First-principles data

At the DFT-HSE06 level, Dy$_4$Te$_3$S$_4$ (C2/m) (remark: 4f levels left out) shows a calculated band gap of 2.1 eV.

According to DD-r2SCANH with spin-orbit coupling, SrCa3O4 (R-3m) has a calculated band gap of 6.4 eV.

At the DFT-HSE06 level, CsAlS$_2$ (C2/c) shows a calculated band gap of 4.5 eV.

At the DFT-r2SCAN level, Cu5Zn3S6 (Cm) shows a calculated band gap of 0.0 eV.

At the DFT-r2SCAN level, Y$_2$WO$_6$ (P$\bar{4}$2$_1$m) shows a calculated band gap of 3.5 eV.

At the DFT-HSE06 level, NiHfF8 (C2/m) shows a calculated band gap of 2.2 eV.

At the DFT-PBE level, RaIr$_2$ (P6/mmm) shows a calculated band gap of 0.0 eV.

At the DFT-HSE06 level, CsCaAs (P4/nmm) shows a calculated band gap of 2.3 eV.

According to r2SCAN+rVV10, half-Heusler YbPdSb has a calculated band gap of 0.0 eV.

According to DFT-HSE06, CsInZr$_2$O$_6$ (C2/m) has a calculated band gap of 5.6 eV.

According to DFT-r2SCAN, RbCu$_5$S$_3$ (Aem2) (spin polarization neglected) has a calculated band gap of 0.3 eV.

At the DD-r2SCANH with spin-orbit coupling level, LiLuO2 (I41/amd) shows a calculated band gap of 7.2 eV.